chlorinated α-Al$_2$O$_3$(0001) bearing 5.1 nm⁻² terminal Cl and 5.1 nm⁻² bridging OH, reaction O-H* + SiCl4 → O-SiCl3* + HCl (first ligand exchange), 1.37 nm² cell by r2SCAN+rVV10 -> vacuum-aligned highest occupied eigenvalue of the initial slab -8.76 eV, E$_{LUMO}$ − E$_{vac}$ of the slab before reaction -2.81 eV, vacuum-referenced highest occupied level of the reacted slab once any volatile product has desorbed -8.04 eV, slab LUMO energy relative to vacuum after the reaction step (any gaseous product removed) -3.37 eV
ordered Hf$_{0.5}$Zr$_{0.5}$O$_2$ [Pc, #7], (F$_\text{O}$–Al$_\text{Hf}$) defect complex, polar orthorhombic phase, Hf and Zr in alternate (001) planes, charge +1, spin 1/2, on the O site with 2 Hf and 1 Zr at a mean 2.11 Å, about C1 symmetry, nucleus: O with 2 Zr at 2.04 to 2.16 Å and 1 Hf at 2.05 Å, 2.7 Å from the atom with the most spin by hybrid DFT (HSE06) (remark: a lower, rearranged state exists) -> atomic p spin population ρ$_p$ (PAW sphere) 0.035 electrons